Simulation summary

According to HSE06 ΔSCF on r2SCAN geometries, an In atom (with a share of the trapped electrons; neighbours O at 2.15, 2.22, 2.23 and 2.23 Å; nearest metal Ga at 2.71 Å; 5.23 Å from the defect) at an O vacancy holding one H (charge -1; as H on metal; the missing O was bonded to 2 Ga and 1 Zn; nearest metals Zn at 1.7 Å, Ga at 1.7 Å, Ga at 2.9 Å, Ga at 3.5 Å and In at 3.8 Å) in low-density a-InGaZnO4 model with ρ = 4.75 g·cm⁻³ (remark: not checked against measurements; a learned potential made the glass; metals trap two of the electrons, and in HSE06 such forms are almost never as stable as charge +1; without the cell's charged background, about 0.2 eV higher per unit of positive charge) has a core-electron binding energy shift ΔCEBE of In 3d from the In mean in the defect-free film of -0.67 eV.